TiCoAl (space group I4mm) by hybrid DFT (HSE06) -> elastic constant C13 122.1 GPa, elastic constant C33 216.3 GPa, elastic constant C44 94.20 GPa, Poisson's ratio (Hill average) 0.273, longitudinal speed of sound in a polycrystal 7.043 km/s, transverse speed of sound in a polycrystal 3.938 km/s
tetragonal Ti3ReNi2 (space group P4/mmm), uniaxial strain ε = +3% along [100] by DFT (r2SCAN) -> theoretical band gap 0.00 eV
tetragonal VAu4 (space group I4/mmm), -3% biaxial strain parallel to (001) by HSE03 (remark: doubtful) -> energy relative to the unstrained cell 12.64 meV/atom
monoclinic Cd2Rh2Ge (space group C2/m) by DFT-PBEsol -> volume 17.2 Å³/atom
V2WGe2Si4 (space group C222) by DFT (LDA) -> volume 13.2 Å³/atom
tetragonal Co2VSi3 (space group P-4m2) by DFT (r2SCAN) -> formation energy -0.43 eV/atom
cubic ZrTi3 (space group Pm-3m) by DFT-PBEsol -> density 5.420 g/cm³, mean distance to the nearest neighbour 2.941 Å, lattice constant a 4.159 Å, mean distance from Zr to its 12 nearest neighbours 2.941 Å, mean distance from Ti to its 12 nearest neighbours 2.941 Å
orthorhombic Hf3TiIr4 (space group Imm2), -0.5% biaxial strain parallel to (100) by DFT (r2SCAN) -> lattice constant a 6.071 Å, lattice constant b 6.991 Å, lattice constant c 6.272 Å, density 16.87 g/cm³, mean distance to the nearest neighbour 2.711 Å, shortest distance from Hf to its first shell of neighbours 2.734 Å
monoclinic CaBiS2Br (space group C2/m) by WC -> volume 26.6 Å³/atom
triclinic Pt10SiGe (space group P-1) by DFT-PBEsol (remark: doubtful: it relaxed to a cell whose proportions differ from the given one's by over 8%) -> volume 15.0 Å³/atom
hexagonal LaPt2Zn3 (space group P6/mmm), keeping the SrPt2Zn3 lattice by DFT (r2SCAN) -> mean distance to the nearest neighbour 2.703 Å, mean distance from the La site to its 18 nearest neighbours 3.379 Å
Ca2ZrO4 (space group Pbam) by DFT (r2SCAN) -> volume 13.2 Å³/atom
monoclinic Cs3RbCu2P2 (space group Pm), -3.6% biaxial strain parallel to (100), zero out-of-plane strain by DD-RSH-CAM -> theoretical band gap 1.91 eV
trigonal MgHg3Te4 (space group P3m1) by SCAN (remark: doubtful: it includes the strain energy of another functional's geometry) -> formation energy -0.36 eV/atom
trigonal AgIrS2 (space group P-3m1) by rev-vdW-DF2 -> hole mass (harmonic mean over directions) 0.381 m_e, shear modulus (Hill average) 13.79 GPa, Young's modulus (Hill average) 39.65 GPa, elastic constant C11 172.8 GPa, elastic constant C12 82.25 GPa
Ti2NbC (space group C2/m) by MACE-MPA-0 (machine-learned potential) (remark: without LO-TO splitting) -> highest zone-center phonon frequency 599 cm-1